GGA-PBEsol predicts that Pb2CdHgSn4Se8 in P2/m (remark: doubtful: the cell and its end members may not have kept one structure) has an energy of mixing from PbCdSn2Se4 and PbHgSn2Se4 in the Cccm structure of -1.013 meV/atom.